The recoil ejection of Cl from the surface of aminated monoclinic HfO2(001), with 3.8 bridging NH2 and 3.8 bridging OH per nm², then modified (added HCl: 1.9 per nm²) (1.06 nm² slab at 0 K, Cl launched along the outward normal from 0.96 Å below the top atom, 2 bonds to substrate Hf) was studied in r2SCAN meta-GGA, where its mean length of its Cl-Hf bonds to the surface before the kick equals 2.70 Å, its atoms-in-molecules (AIM) charge on the kicked Cl before the impulse equals -0.72 e and its mean Bader charge ⟨q_Hf⟩ of its bonding partners before the recoil equals 2.60 e.